Within GFN1-xTB (tight binding), W2MoS4Se2 (space group P3m1, trigonal) (+1% strain applied along the [0001] axis) is found to have a directionally averaged hole effective mass (harmonic mean) of 0.835 m0, an energy difference ΔE with respect to the unstrained lattice of 0.383 meV per atom and a uniaxial stress (tension positive) of 0.680 GPa.

Sn3SSe5 (space group R3, rhombohedral) was studied in LAK, where its directionally averaged hole effective mass (harmonic mean) equals 0.627 m0.

Within DFT-PBEsol, ScInAlGaO6 (space group R3, rhombohedral) ((0001)-plane biaxial strain: -1.5%) (remark: doubtful) is found to have a directionally averaged hole effective mass (harmonic mean) of 2.509 m0 and a half-trace of the in-plane stress tensor (compression negative) of -6.270 GPa.

potassium sodium magnesium arsenide (KNaMg2As2) (space group P4mm, tetragonal) was studied in DFT-PBEsol (remark: doubtful), where its directionally averaged hole effective mass (harmonic mean) equals 0.297 m0.